First-principles data

Within TASK, a near-interface S vacancy complexed with 2 F atoms at a-HfO2/monolayer WS2 (1.5 Å inside the WS2 monolayer, measured from interface 1) (remark: one site in one model; one charge is only metastable; includes a wider rearrangement of the stack; the same calculation in HSE06 missed its lab check) is found to have a transition level above valence band of monolayer WS2 (+1/0) of -0.33 eV and a transition level above valence band of monolayer WS2 (-1/-2) of 1.96 eV.